DFT results

With HSE06 hybrid DFT, we obtain for La3AuIn2 (P4/mmm) an elastic stiffness constant C33 of 86.85 GPa, an elastic stiffness constant C44 of 31.17 GPa, a polycrystalline Poisson's ratio ν (Hill average) of 0.293, a polycrystalline longitudinal sound velocity of 3.330 km/s, a shear sound speed (polycrystalline) of 1.801 km/s and a θ_D from the mean sound velocity of 193.5 K.

With DFT (PBEsol), we obtain for BaCdO2 (P3121) an elastic stiffness constant C33 of 96.52 GPa, an elastic stiffness constant C44 of 17.04 GPa, a polycrystalline Poisson's ratio ν (Hill average) of 0.393, a polycrystalline longitudinal sound velocity of 4.030 km/s, a shear sound speed (polycrystalline) of 1.692 km/s and a θ_D from the mean sound velocity of 212.8 K.